DFT results

compound  symmetry  case  functional  remark  result
bixbyite In2O3  -  manganese atom occupying an indium lattice site, In site, CN = 6 (O), d_avg = 2.19 Å, M = 3 μB (q = +1), 4 μB (q = 0), metastable at q = +1  HISS + one-dimensional multiphonon theory with HSE06 coupling  the host also self-traps holes; such values missed their lab check badly, and real capture can be far faster  direct MPE hole capture cross section at 300 K (initial charge 0) 8e-16 cm²
wurtzite GaN  P63mc  Mn on Ga's site next to a vacancy of N, net spin 4 μB at charge +1 and 5 μB at charge 0, in a metastable form at charge +1  r2SCAN + one-dimensional multiphonon theory with HSE06 coupling  from an extrapolated curve; such values missed their lab check badly, and real capture can be far faster  direct MPE hole capture cross section at 300 K (initial charge 0) 1.6e-16 cm²
diamond cubic Si  Fd-3m  Bi on Si's site next to Pt on Si's site, net spin 0 μB at charge +1 and 1 μB at charge 0  HSE06 + one-dimensional multiphonon theory  the spin is unsure; the carrier changes its orbital on the way; from an extrapolated curve; other routes probably dominate; such values missed their lab check badly, and real capture can be far faster  direct multiphonon electron capture cross-section at 300 K, charge state +1 3.6e-20 cm²; direct multiphonon electron capture cross-section at 150 K, charge state +1 2.6e-23 cm²; direct multiphonon electron capture cross-section at 450 K, charge state +1 1.1e-18 cm²; nonradiative electron capture coefficient at 300 K, direct multiphonon emission, for a center initially in charge state +1 7.4e-13 cm³/s; Ea of the electron capture cross section around 300 K, defect initially in charge state +1 0.25 eV
InGaZnO4  P2/m  Al on Ga's site next to Li on Zn's site, with its cations ordered, net spin 1 μB at charge 0 and 0 μB at charge -1  HSE06 + one-dimensional multiphonon theory  the pair isn't bound at some charges; the carrier changes its orbital on the way; such values missed their lab check badly, and real capture can be far faster  direct multiphonon electron capture cross-section at 300 K, charge state 0 2.1e-20 cm²; direct multiphonon electron capture cross-section at 150 K, charge state 0 2.3e-21 cm²; direct multiphonon electron capture cross-section at 450 K, charge state 0 1.2e-19 cm²; nonradiative electron capture coefficient at 300 K, direct multiphonon emission, for a center initially in charge state 0 5e-13 cm³/s; Ea of the electron capture cross section around 300 K, defect initially in charge state 0 0.11 eV
Ge  -  substitutional bismuth dopant neighboring a substitutional sulfur dopant, total magnetic moment 0 μB for q = +1 and 1 μB for q = 0  HSE06 + one-dimensional multiphonon theory  it has rearranged away from the named sites; one charge is never the lowest (negative U); the carrier changes its orbital on the way; from an extrapolated curve; near or past the s-wave limit, so it only shows fast capture; such values missed their lab check badly, and real capture can be far faster  direct multiphonon electron capture cross-section at 300 K, charge state +1 1.2e-13 cm²; direct multiphonon electron capture cross-section at 150 K, charge state +1 1.3e-13 cm²; direct multiphonon electron capture cross-section at 450 K, charge state +1 9.2e-14 cm²; nonradiative electron capture coefficient at 300 K, direct multiphonon emission, for a center initially in charge state +1 3e-06 cm³/s; Ea of the electron capture cross section around 300 K, defect initially in charge state +1 -0.01 eV
anatase (O2Ti)  -  cobalt atom occupying a titanium lattice site, spin state with total moment 3 μB for defect charge 0 and 4 μB for defect charge -1, metastable form of the defect at charge 0  HSE06 + one-dimensional multiphonon theory  the same atoms are lower as another defect; a lower electronic state was found; the host also self-traps holes; such values missed their lab check badly, and real capture can be far faster  direct MPE hole capture cross section at 300 K (initial charge -1) 1.3e-14 cm²; direct MPE hole capture cross section at 150 K (initial charge -1) 2.9e-14 cm²; direct MPE hole capture cross section at 450 K (initial charge -1) 7.7e-15 cm²; hole capture coefficient Cp at 300 K by direct multiphonon capture, initial charge state -1 1.2e-07 cm³/s; thermal activation energy of σp near 300 K, hole capture by the defect in charge state -1 -0.03 eV
α-Al2O3  -  germanium atom occupying an aluminum lattice site, total magnetic moment 1 μB for q = 0 and 0 μB for q = -1  DD-r2SCAN + one-dimensional multiphonon theory with HSE06 coupling  one charge is never the lowest (negative U); such values missed their lab check badly, and real capture can be far faster  direct multiphonon electron capture cross-section at 300 K, charge state 0 7.4e-18 cm²
OZn  -  carbon atom occupying an oxygen lattice site, total magnetic moment 2 μB for q = 0 and 1 μB for q = -1  HISS + one-dimensional multiphonon theory with HSE06 coupling  the carrier changes its orbital on the way; such values missed their lab check badly, and real capture can be far faster  direct multiphonon electron capture cross-section at 300 K, charge state 0 3.4e-17 cm²
polar orthorhombic HfO2  Pca21, no. 29  nitrogen atom occupying an oxygen lattice site, O site, CN = 4 (Hf), d_avg = 2.18 Å, M = 1 μB (q = 0), 0 μB (q = -1), metastable at q = 0  DD-r2SCAN + one-dimensional multiphonon theory with HSE06 coupling  from an extrapolated curve; depends on where the coupling is taken; such values missed their lab check badly, and real capture can be far faster  direct MPE hole capture cross section at 300 K (initial charge -1) 1.1e-15 cm²
4H-CSi  P63mc, no. 186  silicon-on-carbon antisite neighboring the oxygen interstitial, at the k site of C, total magnetic moment 1 μ_B for q = +1 and 0 μ_B for q = 0  HSE06 + one-dimensional multiphonon theory  one charge is never the lowest (negative U); other routes probably dominate; such values missed their lab check badly, and real capture can be far faster  direct multiphonon electron capture cross-section at 300 K, charge state +1 1e-18 cm²; direct multiphonon electron capture cross-section at 150 K, charge state +1 3.8e-19 cm²; direct multiphonon electron capture cross-section at 450 K, charge state +1 3.2e-18 cm²; nonradiative electron capture coefficient at 300 K, direct multiphonon emission, for a center initially in charge state +1 2e-11 cm³/s; Ea of the electron capture cross section around 300 K, defect initially in charge state +1 0.06 eV
cubic BN  -  manganese atom occupying a boron lattice site, total magnetic moment 2 μB for q = +2 and 1 μB for q = +1  HISS + one-dimensional multiphonon theory with HSE06 coupling  other routes probably dominate; such values missed their lab check badly, and real capture can be far faster  direct MPE hole capture cross section at 300 K (initial charge +1) 4.1e-22 cm²
β-N4Si3  P63/m, no. 176  aluminum atom occupying a silicon lattice site neighboring a carbon atom occupying a silicon lattice site, total magnetic moment 2 μB for q = +1 and 1 μB for q = 0  DD-r2SCAN + one-dimensional multiphonon theory with HSE06 coupling  the same atoms are lower as another defect; from an extrapolated curve; such values missed their lab check badly, and real capture can be far faster  direct MPE hole capture cross section at 300 K (initial charge 0) 2.1e-15 cm²
monoclinic Ga2O3  -  gallium vacancy neighboring the hydrogen interstitial, Ga site, CN = 4 (O), d_avg = 1.84 Å, M = 2 μB (q = 0), 1 μB (q = -1), metastable at q = 0  r2SCAN + one-dimensional multiphonon theory with HSE06 coupling  one charge is never the lowest (negative U); the spin is unsure; the host also self-traps holes; from an extrapolated curve; near or past the s-wave limit, so it only shows fast capture; such values missed their lab check badly, and real capture can be far faster  direct MPE hole capture cross section at 300 K (initial charge -1) 1.4e-14 cm²
InP  -  molybdenum atom occupying an indium lattice site, total magnetic moment 2 μB for q = +1 and 1 μB for q = 0  HISS + one-dimensional multiphonon theory with HSE06 coupling  other routes probably dominate; such values missed their lab check badly, and real capture can be far faster  direct multiphonon electron capture cross-section at 300 K, charge state +1 4.8e-24 cm²
hexagonal La2O3  P-3m1, no. 164  carbon atom occupying a lanthanum lattice site, spin state with total moment 1 μB for defect charge 0 and 0 μB for defect charge -1, metastable form of the defect at charge 0  DD-r2SCAN + one-dimensional multiphonon theory with HSE06 coupling  it has rearranged away from the named sites; one charge is never the lowest (negative U); one vibration describes it poorly; the host also self-traps holes; from an extrapolated curve; other routes probably dominate; such values missed their lab check badly, and real capture can be far faster  direct MPE hole capture cross section at 300 K (initial charge -1) 2.7e-18 cm²
AlN  -  scandium atom occupying an aluminum lattice site neighboring the hydrogen interstitial, spin state with total moment 0 μB for defect charge +1 and 1 μB for defect charge 0, metastable form of the defect at charge 0  HISS + one-dimensional multiphonon theory with HSE06 coupling  one charge is never the lowest (negative U); the carrier changes its orbital on the way; from an extrapolated curve; such values missed their lab check badly, and real capture can be far faster  direct multiphonon electron capture cross-section at 300 K, charge state +1 6.2e-14 cm²
HfO4Zr  Pc, no. 7  magnesium atom occupying a hafnium lattice site neighboring the hydrogen interstitial, total magnetic moment 1 μB for q = -2 and 0 μB for q = -3  DD-r2SCAN + one-dimensional multiphonon theory with HSE06 coupling  one charge is never the lowest (negative U); a lower electronic state was found; the pair isn't bound at some charges; one vibration describes it poorly; the carrier changes its orbital on the way; from an extrapolated curve; such values missed their lab check badly, and real capture can be far faster  direct multiphonon electron capture cross-section at 300 K, charge state -2 1.5e-19 cm²
monoclinic O2Zr  P21/c, no. 14  carbon interstitial, total magnetic moment 0 μB for q = +2 and 1 μB for q = +1  HSE06 + one-dimensional multiphonon theory  one charge is never the lowest (negative U); the host also self-traps holes; depends on where the coupling is taken; such values missed their lab check badly, and real capture can be far faster  direct MPE hole capture cross section at 300 K (initial charge +1) 7e-23 cm²; direct MPE hole capture cross section at 150 K (initial charge +1) 1.6e-24 cm²; direct MPE hole capture cross section at 450 K (initial charge +1) 1.5e-21 cm²; hole capture coefficient Cp at 300 K by direct multiphonon capture, initial charge state +1 4.5e-16 cm³/s; thermal activation energy of σp near 300 K, hole capture by the defect in charge state +1 0.18 eV
rutile SnO2  P42/mnm  Ni on Sn's site, net spin 0 μB at charge 0 and 1 μB at charge -1, in a metastable form at charge -1  r2SCAN + one-dimensional multiphonon theory with HSE06 coupling  other routes probably dominate; depends on where the coupling is taken; such values missed their lab check badly, and real capture can be far faster  direct MPE hole capture cross section at 300 K (initial charge -1) 1.4e-19 cm²
zinc-blende GaAs  F-43m  vacancy of As next to interstitial H, net spin 0 μB at charge +2 and 1 μB at charge +1, in a metastable form at charge +1  r2SCAN + one-dimensional multiphonon theory with HSE06 coupling  one charge is never the lowest (negative U); such values missed their lab check badly, and real capture can be far faster  direct multiphonon electron capture cross-section at 300 K, charge state +2 3.2e-13 cm²; direct MPE hole capture cross section at 300 K (initial charge +1) 1.2e-15 cm²
antiferrodistortive O3SrTi  -  titanium vacancy, spin state with total moment 1 μB for defect charge -1 and 0 μB for defect charge -2, metastable form of the defect at charge -1  DD-r2SCAN + one-dimensional multiphonon theory with HSE06 coupling  one charge is never the lowest (negative U); depends on the cell's size; may include a distortion of the host itself; from an extrapolated curve; other routes probably dominate; such values missed their lab check badly, and real capture can be far faster  direct MPE hole capture cross section at 300 K (initial charge -2) 4e-15 cm²
α-quartz O2Si  P3221, no. 154  aluminum atom occupying a silicon lattice site neighboring an oxygen vacancy, total magnetic moment 1 μB for q = 0 and 0 μB for q = -1  r2SCAN + one-dimensional multiphonon theory with HSE06 coupling  one charge is never the lowest (negative U); such values missed their lab check badly, and real capture can be far faster  direct multiphonon electron capture cross-section at 300 K, charge state 0 3.1e-17 cm²
cubic BAs  F-43m  Ni on B's site, net spin 2 μB at charge -1 and 1 μB at charge -2  r2SCAN + one-dimensional multiphonon theory with HSE06 coupling  such values missed their lab check badly, and real capture can be far faster  direct multiphonon electron capture cross-section at 300 K, charge state -1 2.8e-18 cm²